compound & space group & case & functional & remark & result \\
\hline
tetragonal Ba$_4$SbTe$_2$Br & I4/mmm & - & hybrid DFT (HSE06) & - & theoretical direct gap E$_g$,dir 1.257 eV \\
orthorhombic Sc$_2$S$_2$Se & Immm & [001] axis strained uniaxially by +2% & PET-MAD-S 1.6 (machine-learned potential) & - & atomic volume 23.2 Å^3/atom \\
tetragonal GaB$_4$P$_4$Sb & I$\bar{4}$ & - & MS0 & - & heat of formation -0.26 eV atom⁻¹ \\
monoclinic Ga$_2$InScN$_4$ & C2/m & using the ScInAl$_2$N$_4$ cell parameters & hybrid DFT (HSE06) & - & theoretical direct gap E$_g$,dir 3.320 eV \\
hexagonal MgBaCO$_3$F$_2$ & P6$_3$/m & - & hybrid DFT (HSE06) & - & theoretical direct gap E$_g$,dir 7.867 eV \\
monoclinic V$_2$CdZnCu$_2$O$_8$ & C2/m & - & DFT (LDA) & - & theoretical electronic band gap 1.38 eV \\
rhombohedral CaSrTe$_2$ & R$\bar{3}$m & - & mBEEF & - & total energy with respect to the P4/mmm structure -13.53 meV atom⁻¹ \\
orthorhombic InGa$_3$PBi$_3$ & Amm2 & - & r²SCAN+D4 & - & density of states within about 0.2 eV of the Fermi energy 0.165 states/eV per atom \\
orthorhombic AlGaTe$_2$Se & Cmc2$_1$ & - & MACE-MPA-0+D3(BJ) (machine-learned potential) & - & atomic volume 26.4 Å^3/atom \\
rhombohedral LuKO$_2$ & R3m & - & DFT-PBEsol & - & softest optical mode frequency at q = 0 (negative if unstable) 87.64 cm^-1; mean electronic dielectric constant ε$_∞$ 3.723; average lattice thermal conductivity at room temperature 10.71 W m-1 K-1; κ$_{ph}$(300 K) perpendicular to the c axis 13.79 W m-1 K-1; c-axis component of the lattice thermal conductivity tensor at room temperature 4.566 W m-1 K-1; average κ$_L$ at room temperature (isotopically pure) 10.78 W m-1 K-1 \\
cubic FeEu$_2$H$_6$ & Fm$\bar{3}$m & - & PBEsol+U & - & net spin moment 1.56 μB/atom \\
hexagonal NiMn$_5$ & P$\bar{6}$2m & - & hybrid DFT (HSE06) & - & atomic volume 10.1 Å^3/atom \\
trigonal CrTa$_5$ & P$\bar{3}$m1 & - & DFT-PBEsol & - & elastic constant C$_{33}$ 290.8 GPa; elastic constant C$_{44}$ 72.21 GPa; Voigt-Reuss-Hill Poisson ratio ν$_{VRH}$ 0.361; polycrystalline P-wave velocity 4.314 km s⁻¹; transverse wave speed c$_T$ in a polycrystalline solid 2.012 km s⁻¹; Debye temperature (elastic) 264.3 K \\
orthorhombic In$_2$Cd$_2$Zn$_3$S$_8$ & F222 & biaxially strained by -2.4% in the (001) plane & hybrid DFT (HSE06) & without LO-TO splitting & top zone-centre optical mode 343 cm^-1 \\
YGe3 & Pm-3m & - & DFT-PBEsol & without LO-TO splitting & top zone-centre optical mode 201 cm^-1 \\
orthorhombic ZrBe & Cmcm & - & DFT-PBEsol & - & density of states within about 0.2 eV of the Fermi energy 1.271 states/eV per atom; Fermi velocity averaged over the Fermi surface 2.808 10⁵ m/s; isotropic shear modulus μ (Hill approximation) 41.17 GPa; E$_{Hill}$ 109.5 GPa; direction-averaged Drude plasma frequency 4.730 eV; ⟨ρλ⟩ (orientational average) 7.499 10⁻¹⁶ Ω m² \\